DFT results

With GGA-PBEsol, we obtain for Al6MoO12 (R-3) a static dielectric constant of 24.3.
With GGA-PBEsol, we obtain for ordered Si0.5Ge0.5 (Cm) (remark: doubtful) an electron effective mass of 0.25 electron masses.